Simulation summary

Ba$_{2}$HfGeO$_{6}$ (Fm-3m) | HSE06 hybrid DFT | computed energy gap 5.9 eV